DFT results

Task: estimate the GGA-PBEsol result for a neutral H vacancy defect (v_H) in CaAgRhH6 (space group F-43m) (72 atoms per supercell, pure elements as reference).
Answer: defect formation enthalpy ΔHf 1.14 eV

Q: What does r2SCAN+SOC give for the neutral Y self-interstitial (Y_i) in Y3Au2Ga (space group P4/mmm) (24 atoms per supercell, pure elements as reference) (remark: doubtful: it includes the strain energy of another functional's geometry)?
A: The defect formation enthalpy ΔHf is 3.86 eV.

Task: estimate the MACE-MPA-0 (machine-learned potential) result for a neutral Sn antisite on the Si site (Sn_Si) (site 1 of 3) in SnSi7Ge8 (space group P3m1) (32 atoms per supercell, pure elements as reference).
Answer: defect formation enthalpy ΔHf 0.29 eV

Task: estimate the GAM result for a neutral Hf antisite on the Ti site (Hf_Ti) in HfTi2Zn3 (space group P4/mmm) (24 atoms per supercell, pure elements as reference).
Answer: defect formation enthalpy ΔHf 0.07 eV

Task: estimate the PET-OMat-S (machine-learned potential) result for a neutral Zn vacancy defect (v_Zn) in YZrZn4 (space group F-43m) (24 atoms per supercell, pure elements as reference).
Answer: defect formation enthalpy ΔHf 1.60 eV

Task: estimate the r2SCAN+rVV10 result for a neutral Ni vacancy defect (v_Ni) (12-fold site) in Ni5InTe (space group P4/mmm) (28 atoms per supercell, pure elements as reference).
Answer: defect formation enthalpy ΔHf 0.66 eV

Q: What does r2SCAN meta-GGA give for a neutral Au vacancy (3-fold site) in Au4InP10 (space group R3m) (30-atom cell, from the pure elements)?
A: The defect formation enthalpy ΔHf is 1.59 eV.

Q: What does r2SCAN+rVV10 give for a neutral Zr vacancy in ZrMnRh2 (space group P4/mmm) (32-atom cell, from the pure elements) (remark: not the ground state; doubtful: it includes the strain energy of another functional's geometry)?
A: The defect formation enthalpy ΔHf is 4.13 eV.

Q: What does r2SCAN meta-GGA give for a neutral O vacancy defect (v_O) (next to 3 Rh and 1 Zn) in MgRh3Zn2O8 (space group R-3m) (28 atoms per supercell, pure elements as reference)?
A: The defect formation enthalpy ΔHf is 3.32 eV.

Q: What does OFR2 give for a neutral Ti vacancy defect (v_Ti) in TiRuO3 (space group R-3) (40 atoms per supercell, pure elements as reference) (remark: doubtful: it includes the strain energy of another functional's geometry)?
A: The defect formation enthalpy ΔHf is 4.80 eV.

Task: estimate the GGA-PBEsol result for a neutral Mg antisite on the Pt site (Mg_Pt) in MgPtTe (space group F-43m) (24 atoms per supercell, pure elements as reference).
Answer: defect formation enthalpy ΔHf 2.26 eV

Task: estimate the PET-MAD-S 1.6 (machine-learned potential) result for a neutral Au antisite on the In site (Au_In) in Au5Ag4In2 (space group Pbam) (44 atoms per supercell, pure elements as reference).
Answer: defect formation enthalpy ΔHf 0.37 eV

Q: What does rVV10 give for a neutral Zr antisite on the Cu site (Zr_Cu) in Zr3PdCu2Al3 (space group P31m) (27 atoms per supercell, pure elements as reference) (remark: doubtful: it includes the strain energy of another functional's geometry)?
A: The defect formation enthalpy ΔHf is 2.68 eV.

Q: What does MACE-MPA-0 (machine-learned potential) give for a neutral Pt antisite on the Sb site (Pt_Sb) (site 2 of 3) in Sr2PtNi3Sb4 (space group P-4m2) (30 atoms per supercell, pure elements as reference)?
A: The defect formation enthalpy ΔHf is 0.32 eV.

Q: What does GGA-PBEsol give for a neutral H interstitial in CuCrO2 (space group C2/m) (32-atom cell, from the pure elements)?
A: The defect formation enthalpy ΔHf is 0.73 eV.

Q: What does SevenNet-l3i5 (machine-learned potential) give for a neutral Te vacancy in Ag3GaTe4 (space group I-42m) (32-atom cell, from the pure elements)?
A: The defect formation enthalpy ΔHf is 0.29 eV.